Calculated properties

crystal & space group & expt. & method & remark & formation energy from the elements [eV per atom] \\
\hline
hafnia (HfO₂) & #60 & HfO2 (monoclinic, P21/c): formation enthalpy -1113 kJ/mol (298 K) & LDA & doubtful: it includes the strain energy of another functional's geometry & -3.9 \\